{"formula": "Cu2InAl3", "sg": "Fmm2", "case": "(110) surface, 8.8 Å film", "xc": "PBE", "vacuum work function [eV]": 4.14}
{"formula": "SnSb (tin antimonide)", "sg": "Pmna", "case": "(100) facet, 12.0-Å-thick slab", "xc": "PBEsol", "vacuum work function [eV]": 4.16}
{"formula": "CsCl-type IrGa", "case": "(110) facet, 6.5-Å-thick slab", "xc": "PBE", "vacuum work function [eV]": 5.00}
{"formula": "L12 Cu3Au", "sg": "Pm-3m", "case": "(111) surface, 11.0 Å film", "xc": "r²SCAN", "vacuum work function [eV]": 4.87}
{"formula": "ordered Ti₀.₅Zr₀.₅N", "sg": "P4/mmm", "case": "(110) facet, 6.6-Å-thick slab", "xc": "r2SCAN+SOC", "vacuum work function [eV]": 2.28}
{"formula": "Hf3S2Se2Te2", "sg": "C2/m", "case": "sheet, 2 layers", "xc": "LDA", "vacuum work function [eV]": 5.21}
{"formula": "TiNiGe2", "sg": "Pmn21", "case": "(100) surface, 7.7 Å film", "xc": "r²SCAN", "vacuum work function [eV]": 4.42}
{"formula": "rock-salt TiN", "sg": "Fm-3m", "case": "(001) surface, 6.4 Å film", "xc": "PBE", "vacuum work function [eV]": 2.92, "observed": "TiN (Fm-3m): work function = 3.74 eV"}
{"formula": "L21-TiNi₂Al", "case": "(110) facet, 4.2-Å-thick slab", "xc": "r²SCAN", "vacuum work function [eV]": 4.33}
{"formula": "W₂Mo", "sg": "P3̄m1", "case": "(101̄0) facet, 3.9-Å-thick slab", "xc": "LDA", "vacuum work function [eV]": 4.09}
{"formula": "Ni2GeSi", "sg": "Pmn21", "case": "(100) surface, 5.0 Å film", "xc": "PBEsol", "vacuum work function [eV]": 4.62}
{"formula": "PdInSn", "sg": "P3m1", "case": "(11-20) surface, 8.6 Å film", "xc": "revPBE", "vacuum work function [eV]": 3.95}